Computed values

hexagonal ScAuZn (#189)
functional: PBEsol
calculated band gap: 0.00 eV

MgTaGe, (001)-oriented film, ~14 Å thick, indexed on the ordered crystal's axes, outermost Mg replaced by In
functional: HISS
calculated band gap: 0.00 eV

tetragonal TiIr8(110) slab (#139), 5.7 Å thick
functional: LDA
calculated band gap: 0.00 eV

trigonal Zr8NO2(10-10) slab (#164), 17.5 Å thick
functional: HSE06
calculated band gap: 0.00 eV

orthorhombic Y3AsSb2 (#69)
functional: AM05
calculated band gap: 0.00 eV

tetragonal VRu2Ni (#123)
functional: HSE06
calculated band gap: 0.00 eV

monoclinic Cu2TeSe3(010) slab (#9), 11.4 Å thick
functional: TM
calculated band gap: 0.22 eV

TiPd2In (Fm-3m), (110) surface, 4.5 Å film
functional: r2SCAN+rVV10+SOC
calculated band gap: 0.00 eV

Mg2Y6C (C2/m)
functional: HSE06
calculated band gap: 0.00 eV

cubic gold(311) slab (#229), 12.2 Å thick
functional: LDA
calculated band gap: 0.00 eV
observed: bulk Au (Fm-3m): band gap 0 eV (a metal, no gap)

rhombohedral FrKCl2 (#166)
functional: HSE06
calculated band gap: 5.76 eV

orthorhombic BaAu2P4 (#70)
functional: r2SCAN-L
calculated band gap: 0.43 eV

monoclinic TaPtS2Se2 (#8)
functional: rVV10
calculated band gap: 0.00 eV

monoclinic In5Cl3I2(100) slab (#12), 19.0 Å thick
functional: HSE03
calculated band gap: 2.10 eV

orthorhombic TiNb5Mo6(001) slab (#71), 20.3 Å thick
functional: HISS
calculated band gap: 0.00 eV

RuH (Fm-3m), (110) surface, 7.0 Å film
functional: LDA
calculated band gap: 0.00 eV